DFT results

Calculations on Mo2 S2 Se1 Te1 (Pm) with DFT-LDA yield a calculated E$_{g}$^dir of 1.208 eV.
With HSE12, we obtain for Au1 Pd8 Zn2 (C2/m) a density of states within about 0.4 eV of the Fermi energy of 0.395 states/eV per atom.
With PET-OMAD-S (machine-learned potential), we obtain for a neutral Au vacancy in CaLaAuCu (F-43m) (32-atom cell, from the pure elements) a ΔE$_{f}$ of 1.92 eV.
Calculations on the (100) surface of HgZnTe2 (Pna21) (7.7 Å film) with HSEsol yield an electron affinity of 3.81 eV.
With LAK, we obtain for Sn2O3 (R-3) an absorption edge at α = 10 μm⁻¹ of 3.267 eV, a reflectivity at 589 nm of 14.45 %, a refractive index at a wavelength of 589 nm of 2.227, an imaginary part of the refractive index at 589 nm of 0.000, a refractive index at a wavelength of 193 nm of 1.616 and an imaginary part of the refractive index at 193 nm of 0.772.
Calculations on a neutral vacant Na site ($\mathrm{Vac_{Na}}$) in Cl3 Ge1 Na1 (R3c) (cell size N$_{atoms}$ = 30) with r²SCAN yield an average nearest-neighbor outward relaxation at the defect site of 0.217 Å and a greatest distance moved by any host atom of 0.610 Å.
Calculations on InGa3Se4 (Cm) with HSE06+D3 yield a V/N of 26.3 Å^3/atom.
Calculations on substitutional Sb on the Sn site ($\mathrm{Sb_{Sn}}$) in Pd4 Sc1 Sn2 Y1 (R-3m) (1 out of 8) with r²SCAN yield a density of states within about 0.4 eV of the Fermi energy of 0.453 states/eV per atom.
With GGA-PBEsol, we obtain for O3 V1 Zn1 (P-1) a lowest zone-centre optic mode frequency (negative when imaginary) of 84.45 cm-1.
Calculations on the (1 0 0) Al4 Cu1 Ni1 Ru2 surface (I4mm) (4.0-Å-thick slab) with HSE yield a calculated energy gap of 0.00 eV.
Calculations on the (100) surface of MgPb6S7 (C2/m) (12.9 Å film) with LAK yield an electron affinity of 2.87 eV.
Calculations on the (1 1 0) Al3 Rh1 Ru2 surface (P4/mmm) (8.4-Å-thick slab) with GGA-PBEsol yield a surface energy per unit area of 2.47 J/m^2.
With MS0, we obtain for the (1 0 0) Al1 Ga3 In1 P5 surface (Imm2) (7.8-Å-thick slab) a calculated energy gap of 1.46 eV.
Calculations on substitutional Pb on the Bi site ($\mathrm{Pb_{Bi}}$) in Bi1 Sc4 Te3 (I4/mmm) (1 out of 4) with HSE yield a density of states within about 0.4 eV of the Fermi energy of 0.512 states/eV per atom.
Calculations on a (11-20) slab of In1 S2 Sc1 (with a thickness of about 7 Å, orientation given in the ordered crystal's own axes) with mTASK yield a calculated E$_{g}$^dir of 1.917 eV.
Calculations on SrGaTaO5 (C2/c) with GGA-PBEsol yield an orientationally averaged effective hole mass (harmonic average) of 2.492 mₑ and a median optical excitation energy of 7.912 eV.
Calculations on the (1 0 0) Br2 H1 K1 surface (I4/mcm) (7.3-Å-thick slab) with HISS+SOC (remark: doubtful: it includes the strain energy of another functional's geometry) yield a surface energy per unit area of 0.03 J/m^2.
Calculations on Sn5Ge11 (P1) with BEEF-vdW yield a density of states within about 0.4 eV of the Fermi energy of 0.095 states/eV per atom.
With HSE, we obtain for substitutional Fe on the Cd site ($\mathrm{Fe_{Cd}}$) in chalcopyrite cadmium germanium diphosphide (I-42d) (1 out of 8) a lattice parameter a of 5.737 Å, a lattice parameter c of 10.80 Å, an average distance from the dopant site to its 4 nearest neighbors of 2.442 Å and a relative change in volume per atom of -1.266 %.
With r²SCAN, we obtain for neutral antisite Ge on the Ir sublattice ($\mathrm{Ge_{Ir}}$) (10-fold site) in Ge7 Ir5 (I4mm) (cell size N$_{atoms}$ = 36) a density of states within about 0.4 eV of the Fermi energy of 0.201 states/eV per atom.
With GGA-PBEsol, we obtain for Cd substituting for Cu in Sc4AgCu2Zn (R-3m) (1 in 8) a density of states within about 0.4 eV of the Fermi energy of 0.891 states/eV per atom.
Calculations on Sb substituting for Mg in RbKMgCl4 (I4mm) (1 in 5) with vdW-DF-cx yield a M$_{tot}$ per cell of 1 μ_B and a max. atomic spin moment m$_{s}$ of 0.689 μ_B.
With GGA-PBEsol, we obtain for substitutional B on the C site ($\mathrm{B_{C}}$) in Al1 C1 Ta1 Ti1 (P-6m2) (1 out of 8) a density of states within about 0.4 eV of the Fermi energy of 0.327 states/eV per atom.
With BEEF-vdW, we obtain for Au1 In2 (Fm-3m) a density of states within about 0.4 eV of the Fermi energy of 0.370 states/eV per atom.
With vdW-DF-cx, we obtain for the (0001) La2 Pt6 Zn1 surface (P-3m1) (18.2-Å-thick slab) (remark: doubtful: it includes the strain energy of another functional's geometry) a surface energy per unit area of 1.30 J/m^2.
With HSE, we obtain for the (1 0 0) Al2 Eu1 Ga2 surface (I4/mmm) (8.4-Å-thick slab) an E$_{vac}$ − E$_{F}$ of 3.89 eV.
With r²SCAN, we obtain for neutral H at an interstitial site ($\mathrm{H_{i}}$) in C1 Hf6 N2 (P-31m) (27-atom supercell, referenced to the pure elements) a ΔE$_{f}$ of -1.14 eV.
Calculations on MoP (molybdenum monophosphide) (P3m1) with OFR2 yield a density of states within about 0.4 eV of the Fermi energy of 0.416 states/eV per atom.
Calculations on neutral antisite Al on the Ga sublattice ($\mathrm{Al_{Ga}}$) in Al1 As3 B1 Ga1 (Imm2) (54-atom supercell, referenced to the pure elements) with r²SCAN yield a ΔE$_{f}$ of -0.29 eV.
With HSE, we obtain for a neutral vacant P site ($\mathrm{Vac_{P}}$) (next to 4 Ga) in Al1 Ga5 N4 P2 (P3) (36-atom supercell, referenced to the pure elements) (remark: doubtful: it includes the strain energy of another functional's geometry) a ΔE$_{f}$ of 2.73 eV.
With AM05, we obtain for neutral antisite W on the Hf sublattice ($\mathrm{W_{Hf}}$) (site 1 of 2) in Hf2 Ir1 O8 W1 (Cmm2) (cell size N$_{atoms}$ = 24) a density of states within about 0.4 eV of the Fermi energy of 0.367 states/eV per atom.
Calculations on Au1 Cu2 Ni1 Zn4 (R-3m) with SG4 yield a density of states within about 0.4 eV of the Fermi energy of 0.295 states/eV per atom.